Computed values

the Rb2RuCl4Br2 (100) surface [#139] (thickness t = 3.6 Å) was studied in GGA-PBEsol, where its theoretical VBM–CBM gap equals 0.00 eV.

The point defect Vac_Cs^× (site 4 of 4) in Cs4FeO3 [#2] (supercell size: 32 atoms) was studied in r²SCAN, where its mean outward displacement of first-shell atoms from the defect site equals 0.317 angstrom and its max. displacement of host atoms equals 0.401 angstrom.

Within r²SCAN, Fe3Ge [#221] is found to have a net magnetization of 1.95 μ_B/atom. In experiments on it, the saturation moment per atom is 1.65 μB (cubic).

Ta3Ti2V2C7 [#166] was studied in GGA-PBEsol, where its formation energy equals -0.71 eV per atom.